When an O vacancy near the interface of Al2O3 on As-terminated In0.5Ga0.5As(001) (5.2 Å into the amorphous Al2O3 from interface 1, the upper As-terminated (001) face of In0.5Ga0.5As against Al2O3, at a site bonded to 3 Al) is calculated with r2SCAN (remark: one site in one model; shallow levels aren't counted), the charge state with the lowest formation energy at every Fermi level in the In0.5Ga0.5As gap is 0.00 e.